First-principles data

When monoclinic BaCaZrNbO6 in No. 8 (1/1 superlattice) is calculated with r2SCAN meta-GGA, the average nearest-neighbor distance around Nb (CN = 6) is 2.043 angstrom and the average nearest-neighbor distance around Zr (CN = 6) is 2.074 angstrom. When tetragonal ordered AlP0.5As0.25Sb0.25 in No. 82 is calculated with GGA-PBEsol, the heat of formation is -0.39 eV per atom. We ran vdW-DF-cx on trigonal LiInAu2B4C4 in No. 164 (2/2 superlattice) and found that its calculated Eg is 0.00 eV. We ran PET-MAD-S 1.6 (machine-learned potential) on rhombohedral ordered In0.5Ga0.5P0.25As0.75 in No. 160 and found that its cell volume per atom is 25.0 Å³ per atom. When a two-dimensional (2D) nanosheet of GaTe is calculated with HSEsol, the valence band maximum below the vacuum level is 5.80 eV. When a two-dimensional (2D) nanosheet of ZrTe2 (bilayer, parallel stacking, Te above subsurface Te) is calculated with GGA-PBE, the E_vac − EF is 4.80 eV. We ran GGA-PBE on Co2Cu2AlGaAs2 in Pm (1 + 1 superlattice) and found that its density ρ is 7.225 g/cm³, its nearest-neighbor distance averaged over all atoms is 2.356 angstrom, its a is 5.768 angstrom, its unit cell dimension b is 3.344 angstrom, its lattice parameter c is 5.856 angstrom and its ∠(a, c) of the conventional cell is 90.31 degrees. When a two-dimensional (2D) nanosheet of Bi2S3 (bilayer, one layer rotated by 180°, S directly above S) is calculated with r²SCAN+D4, the interlayer binding energy of the bilayer is 0.128 J/m2. When monoclinic PdPtSi2 in No. 11 (1/1 superlattice) is calculated with PET-MAD-S 1.6 (machine-learned potential), the Debye temperature from elastic constants is 356.9 K. When LaYSc2O6 in P-6m2 (2 + 2 superlattice) is calculated with PW91 (remark: doubtful: the result may have an error that comes from the set-up or the analysis), the me* is 1.01 m₀. When a two-dimensional (2D) nanosheet of ScSbTe3 (bilayer, one layer rotated by 180°, Te directly above Te) is calculated with PBE+D3(BJ) (remark: doubtful), the electron affinity is 3.38 eV. We ran GGA-PBEsol on trigonal Pd2Cu2InSnBi2 in No. 156 (2/2 superlattice) and found that its heat of formation is -0.19 eV per atom.